Formula; Symmetry; Theory; Remark; Energy of mixing from Al2PAs and Ga2PAs in the R3m structure [meV/atom]
rhombohedral Al1 As1 Ga1 P1; R3m, No. 160; PBEsol0; doubtful: it includes the strain energy of another functional's geometry; 9.408